Computed values

One NH3 molecule in amorphous TiSi<sub>2</sub>O<sub>6</sub> network (at one cell's bottleneck, in a ring of 1 Ti, 7 Si and 8 O atoms, centred 1.71 Å from the nearest atom of the undisturbed glass, closest contact H to O 1.98 Å) was studied in PBE0-D3(BJ) on r2SCAN+rVV10 geometries (remark: not checked against measurements; a learned potential made the glass; a lower path may be missing), where its barrier to permeation (highest point of the easiest path through the glass, relative to the free gas) equals 0.73 eV and its barrier to diffusion (highest point of the easiest path through the glass, relative to the lowest site) equals 2.44 eV.

the gas-phase ion-pair formation e⁻ + Mo(NtBu)F → MoF⁻ + NtBu⁺ (rearranged) + e⁻ was studied in CCSD(T)//ωB97X-D3(BJ) (remark: not checked against measurements; some of this molecule's thresholds have a large triples correction; a ground state's spin is unsure), where its thermochemical threshold energy at 0 K equals 10.36 eV.

Sb on Y's site in cubic Y2O3 (space group Ia-3) (on the Y site with 6 O neighbours at a mean 2.28 Å, net spin 0 μB at charge 0 and 1 μB at charge -1, in a metastable form at charge 0) was studied in HISS (remark: one charge is never the lowest (negative U); the carrier changes its orbital on the way; one vibration describes it poorly; the host also self-traps holes; from an extrapolated curve; such barriers missed their lab check, and real ones can be far lower), where its Marcus capture barrier (hole capture at charge -1) equals 0.99 eV.

Within r2SCAN molecular dynamics, one impact of a neutral 50 eV Ar atom on reconstructed F-terminated amorphous Al<sub>2</sub>O<sub>3</sub> (impinging along the normal 0.1 Å from the top atom (F), path 0.07 Å from F raised 1.3 Å above the top and 0.98 Å from Al at the top, 0 K substrate, depth positive below the host's top atom, negative above) (remark: one trajectory, not a mean; a learned potential made the glass) is found to have a kinetic energy of the projectile (at 38.6 fs) of 2.76 eV, a kinetic energy of the projectile (at 56.5 fs) of 1.98 eV, a kinetic energy of the projectile (at 107.3 fs) of 1.14 eV, a kinetic energy of the projectile (at 198 fs) of 1.02 eV, a kinetic energy of the projectile (at 278.7 fs) of 1.15 eV and a kinetic energy of the projectile (at 332.7 fs) of 1.10 eV.

lanthanum atom replacing molybdenum in a free-standing 2H-MoSe<sub>2</sub> monolayer was studied in HSE06 (remark: the spin is unsure; such sites, shapes and spins missed their lab check), where its net spin moment (charge +1) equals 2 μB, its net spin moment (charge 0) equals 3 μB and its net spin moment (charge -1) equals 2 μB.

Within r2SCAN+rVV10, the reaction O-In(NMe2)2* + NH3 → O-In(NH2)(NMe2)* + HNMe2 (co-reactant's ligand exchange; following O-H* + In(NMe2)3 → O-In(NMe2)2* + HNMe2; the grafted In is bonded to one O and one OH of the surface) on α-cristobalite SiO2(101) with 4.9 single silanols per nm² (1.63 nm² cell) (remark: the saddle covers only a later part of the step; the starting surface has a lower form) is found to have a In-N distance at the transition state (a bond that the reaction forms) of 2.11 Å, a H-O distance at the transition state (a bond that the reaction forms) of 1.27 Å, a H-N distance at the transition state (a bond that the reaction forms) of 1.03 Å, a N-H distance at the transition state (a bond that the reaction breaks) of 1.23 Å, a O-H distance at the transition state (a bond that the reaction breaks) of 1.99 Å and a In-N distance at the transition state (a bond that the reaction breaks) of 2.26 Å.

Within r2SCAN+rVV10, the reaction CH3* + H* → CH4(g) (recombinative desorption) at facing atoms of two dimer rows (Ge-CH3 and Ge-H) on otherwise bare Si(001)-(2×1) (A = 2.36 nm² per surface cell) (remark: not checked against measurements; a bare dimer is flat rather than buckled in some state; a state with two lone dangling bonds may have a lower, spin-polarized form; includes a rearrangement after desorption; its electronic state is in doubt) is found to have a desorption energy of the gaseous product of -0.33 eV.

Within r2SCAN, interstitial O near the interface of Al2O3 on Ga-terminated GaAs(001) (1.0 Å into the amorphous Al2O3 from interface 2, the lower cation-terminated (001) face of GaAs against Al2O3, bonded to 1 Al + 2 Ga at charge +2, bonded to 1 Al + 2 Ga at charge -2, Fermi level at the VBM of GaAs, against O2 molecules) (remark: one site in one model; includes a wider rearrangement of the stack; the defect moves or rebonds away from this site; not converged with the cell's size; not checked against measurements) is found to have a formation energy (charge 0) of -1.95 eV.

interfacial In in Mo(110)/bcc Ta(110) matched in a coincidence cell (1 solute per 0.63 nm², 9:8 surface unit cell match, twist angle 19.5°, Ta strain 1.1% and 1.1%) was studied in r2SCAN (remark: this method missed its lab check; an idealized interface, with no sites tried inside the Ta; an atom of the conductor has entered the other material), where its Rice-Wang change in the work of separation per solute atom (negative if embrittling) (solute on the Ta fracture surface) equals -1.42 eV and its change in the work of separation per area (solute on the Ta fracture surface) equals -0.36 J/m².

layered hexagonal ZnS doped with 33.3 cat% Ca, held flat (fully relaxed, single Zn<sub>32</sub>Ca<sub>16</sub>S<sub>48</sub> SQS) was studied in HSE06 on r2SCAN+rVV10 geometries (remark: not checked against measurements), where its highest filled level relative to the wurtzite phase's (aligned at the anions) equals 0.26 eV and its lowest empty level relative to the wurtzite phase's (aligned at the anions) equals -0.14 eV.

the elementary step CH<sub>3</sub>C(CH<sub>2</sub>)(CH<sub>3</sub>)NH<sub>2</sub>* + O* → CH<sub>3</sub>C(CH)(CH<sub>3</sub>)NH<sub>2</sub>* + OH* on W(110) was studied in harmonic transition-state theory on optB88-vdW//rev-vdW-DF2 (remark: the same calculation in rev-vdW-DF2 missed its lab check on barriers), where its log10 of the forward rate constant in s⁻¹ (200 °C, per site at unit coverages) equals -0.5, its log10 of the forward rate constant in s⁻¹ (300 °C, per site at unit coverages) equals 1.9, its log10 of the forward rate constant in s⁻¹ (400 °C, per site at unit coverages) equals 3.6 and its log10 of the backward rate constant in s⁻¹ (300 °C, per site at unit coverages) equals 6.9.

Within r2SCAN, Er on Sn's site in inverse spinel Zn2SnO4 (space group P4122) is found to have a distance from the Er atom to its nearest neighbour, O (charge +1) of 2.14 Å, a displacement of the Er atom from the lattice site (charge +1) of 0.29 Å, a distance from the Er atom to its nearest neighbour, O (charge 0) of 2.13 Å, a displacement of the Er atom from the lattice site (charge 0) of 0.08 Å, a distance from the Er atom to its nearest neighbour, O (charge -1) of 2.15 Å and a displacement of the Er atom from the lattice site (charge -1) of 0.10 Å.